W<sub>3</sub>MoS<sub>8</sub> (P-6m2) by PBE+D3(BJ) → electron effective mass m* 0.56 mₑ
hexagonal Li3P (P63/mmc), +3% biaxial strain in the (0001) plane, other dimensions held by GW (G₀W₀@PBEsol) → calculated minimum direct band gap 2.954 eV
Ta2InSnS4 (P-6m2), +0.75% uniaxial strain along [0001] by PBEsol → cell volume per atom 20.5 A^3/atom
Cs2ScInF6 (Fm-3m, cubic) by PBE → cell volume per atom 21.2 A^3/atom
Mo3ReS8 (Pmm2), uniaxial strain ∥ [001]: -0.5% by rev-vdW-DF2 → average DOS within approximately ±0.4 eV of the Fermi level 0.239 states/eV per atom
K<sub>4</sub>ZnHgCl<sub>8</sub> (Pm) by r2SCAN → calculated density 2.805 g/cc, mean distance to the closest neighbouring atom 2.602 Å, a 7.157 Å, unit cell dimension b 7.116 Å, unit-cell parameter c 8.646 Å, β (conventional cell) 108.3 deg
Ta4NbC5 (R-3m) by PET-OMat-S (machine-learned potential) → c<sub>44</sub> 212.1 GPa, VRH Poisson's ratio 0.263, longitudinal wave speed c<sub>L</sub> in a polycrystal 6.486 km/s, transverse wave speed c<sub>T</sub> in a polycrystalline solid 3.679 km/s, Θ<sub>D</sub> (elastic) 543.2 K
zirconium titanate (ZrTiO<sub>4</sub>) (P2<sub>1</sub>2<sub>1</sub>2), -1% isotropic strain within the (010) plane by PET-OMat-S (machine-learned potential) → E<sub>strained</sub> − E<sub>unstrained</sub> 2.270 meV per atom, half-trace of the in-plane stress tensor (compression negative) -3.205 GPa
PbCd<sub>2</sub>SSe<sub>2</sub> (Imm2) by PET-OMat-S (machine-learned potential) → formation energy per atom -0.53 eV atom⁻¹
bcc titanium, at a pressure of 10 GPa by PBEsol → calculated band gap 0.00 eV [expt.: Ti (β (bcc), Im-3m) at ambient pressure: band gap 0 eV (metallic, no gap)]
GePbCSn (P3m1) by PBEsol → average DOS within approximately ±0.2 eV of the Fermi level 0.465 states/eV per atom, average Fermi velocity 7.051 10⁵ m/s
CuGe<sub>3</sub>Te<sub>4</sub> (Cmmm) by PBE → a 8.260 Å, unit cell dimension b 11.74 Å, unit-cell parameter c 4.150 Å, calculated density 6.533 g/cc, mean distance to the closest neighbouring atom 2.892 Å, smallest first-neighbour distance of copper 2.848 Å